{"compound": "Ni4Fe4PdS8 (nickel iron palladium sulfide)", "space_group": "F-43m", "method": "r²SCAN", "Bader partial charge averaged over Ni sites [e]": 0.44, "Bader partial charge averaged over Fe sites [e]": 0.97, "Bader partial charge averaged over Pd sites [e]": 0.41, "Bader partial charge averaged over S sites [e]": -0.76}
{"compound": "C16H15FN4O", "space_group": "P-1", "method": "r2SCAN+rVV10", "Bader partial charge averaged over C sites [e]": 0.30, "Bader partial charge averaged over H sites [e]": 0.14, "Bader partial charge averaged over O sites [e]": -1.23, "Bader partial charge averaged over N sites [e]": -1.27, "Bader partial charge averaged over F sites [e]": -0.70}
{"compound": "Nb-Fe-Pt compound Nb14FePt", "space_group": "P4/mmm", "method": "r²SCAN", "Bader partial charge averaged over Nb sites [e]": 0.18, "Bader partial charge averaged over Fe sites [e]": -0.67, "Bader partial charge averaged over Pt sites [e]": -1.86}
{"compound": "KDy2Cl7 (potassium dysprosium chloride)", "space_group": "P21/c", "method": "r2SCAN+rVV10", "Bader partial charge averaged over K sites [e]": 0.89, "Bader partial charge averaged over Dy sites [e]": 2.13, "Bader partial charge averaged over Cl sites [e]": -0.73}